First-principles data

1. Na₂Ni₃O₅ (space group P-1, #2), start: HSE06: DFT (HSE06) energy gap Eg of the HSE06 starting point for one-shot GW 0.95 eV
2. V₃MoO₆ (space group R3, #146), start: HSE06: DFT (HSE06) energy gap Eg of the HSE06 starting point for one-shot GW 1.95 eV